Within rev-vdW-DF2, SiH2I2 adsorbed on the Si-terminated Mo3Si(110) surface pre-covered by 17.0 O nm⁻² (1.35 nm² cell) (remark: the surface itself rearranges; the layer rearranges into a lower form than its reference; it may split as it lands; the layer has a lower arrangement that the search missed; the search may have missed a lower arrangement of the layer; may include a further rebuilding of the surface) is found to have a shortest I–Si bond length between adsorbate and surface of 2.57 Å, a longest I–Si bond in the adsorbed species of 2.60 Å and an adsorbate Si–H bond length of 1.48 Å.